Simulation summary

When the wet-etch step in which aqueous HF$_2$⁻ breaks the In-O bond of the In$_2$O$_3$ cluster model InCl$_2$(H$_2$O)-OIn(OH)$_2$(H$_2$O) (3 addl. explicit H2O, 1 M etchant, alt. path (not lowest found), ligand association at the metal first) is calculated with LC-ωPBE-D3(BJ)/SMD//B3LYP-D4 (remark: this method missed its lab check; the metal has fewer neighbors than in many solids, so may react far more easily than its film; the metal may hold too few waters; ωB97M-V's barriers on metals are below measured ones; forms with a further bridge, which can be much lower, were left out), the Gibbs free energy barrier at 25 °C (largest rise from the reactants or any preceding minimum) is 46.1 kJ mol⁻¹.
We ran r2SCAN-D4/SMD//B3LYP-D4 on Ge–Ge bond scission in GeH(GeH$_3$)$_2$-GeH$_3$ (Ge cluster model) by aqueous HF$_2$⁻ in the presence of NH$_4$⁺ (1 M pre-complexed etchant, +3 explicit H2O, direct reaction, no adduct formed) (remark: this method missed its lab check; rough, as its top isn't a saddle; ωB97M-V's barriers for Ge and SiGe are far above those from measured etch rates) and found that its Gibbs free energy barrier at 25 °C (largest rise from the reactants or any preceding minimum) is 157.9 kJ mol⁻¹ and its log₁₀(k$_{TST}$/s⁻¹) per bond (25 °C, [preassociated etchant] = 1 M) is -14.9.
We ran ωB97M-V/C-PCM//B3LYP-D4 on the Si-O bond of Si(OH)$_3$-OC(O)CH$_3$ (model cluster of deposited SiO$_2$) cleaved in water by the HF$_2$⁻ ion (extra explicit waters: 3, etchant: 1 M, mechanism: associative) (remark: this method missed its lab check) and found that its Gibbs free energy barrier at 25 °C (largest rise from the reactants or any preceding minimum) is 28.0 kJ mol⁻¹ and its log10(k$_{Eyring}$/s⁻¹) per bond at 25 °C with 1 mol/L etchant is 7.9.
We ran PBE0-D3(BJ)/SMD//B3LYP-D4 on the aqueous cleavage of the Si-Si bond of SiH2(SiH3)-SiH3 (a cluster model of silicon) by HF (6 further explicit waters, etchant at 1 mol/L, associative path) (remark: this method missed its lab check) and found that its Gibbs free energy barrier at 25 °C (largest rise from the reactants or any preceding minimum) is 111.0 kJ mol⁻¹ and its log10(k$_{Eyring}$/s⁻¹) per bond at 25 °C with 1 mol/L etchant is -6.7.